Simulation summary

CaMg2N2 (calcium magnesium nitride) (P-3m1, #164) was studied in r²SCAN, where its crystal density equals 2.97 g/cm^3, its energy relative to the most stable decomposition products equals -47 meV/atom and its E_coh equals 4.01 eV atom⁻¹.

Cd(OH)Cl (R3m) was studied in r²SCAN+rVV10, where its crystal density equals 4.62 g/cm^3, its energy relative to the most stable decomposition products equals -33 meV/atom and its E_coh equals 3.28 eV atom⁻¹.

Bi2O2(C4O4) (C2/m, #12) was studied in r²SCAN+rVV10, where its crystal density equals 5.74 g/cm^3, its energy relative to the most stable decomposition products equals 274 meV/atom and its E_coh equals 5.32 eV atom⁻¹.

ordered MgTe0.25Se0.75 (R-3m, #166) was studied in r²SCAN, where its crystal density equals 4.38 g/cm^3, its energy relative to the most stable decomposition products equals 52 meV/atom and its E_coh equals 3.41 eV atom⁻¹.

Within r²SCAN+rVV10, ordered Cs1.5K0.5AuBr (P4/mmm, #123) is found to have a crystal density of 5.76 g/cm^3, an energy relative to the most stable decomposition products of 15 meV/atom and an E_coh of 2.90 eV atom⁻¹.

Within r²SCAN, Ca7Mg2Te4Se5 (R-3m, #166) is found to have a crystal density of 3.94 g/cm^3, an energy relative to the most stable decomposition products of 132 meV/atom, an E_coh of 4.04 eV atom⁻¹ and a DOS(EF) of 0.15 per eV per atom.

Within r²SCAN, CoNi3Pt2 (P-3m1) is found to have a crystal density of 13.75 g/cm^3, an energy relative to the most stable decomposition products of 96 meV/atom, an E_coh of 5.02 eV atom⁻¹ and a DOS(EF) of 0.84 per eV per atom.

Within r²SCAN+rVV10, TaVO4 (P-42_1m, #113) is found to have a crystal density of 7.48 g/cm^3, an energy relative to the most stable decomposition products of -41 meV/atom and an E_coh of 7.11 eV atom⁻¹.